First-principles data

formula & system & functional & remark & shortest H–Hf distance between the molecule and the surface (H in the molecule, Hf in the surface) [angstrom] & net Bader charge of the adsorbed molecule [e] \\
\hline
amorphous HfO2 with 6.7 OH per nm² & (benzene)(1,3-cyclohexadiene)ruthenium adsorbed, 1.19 nm² cell & r2SCAN+rVV10 & one patch of a glass that a learned potential made & 2.84 & 0.00 \\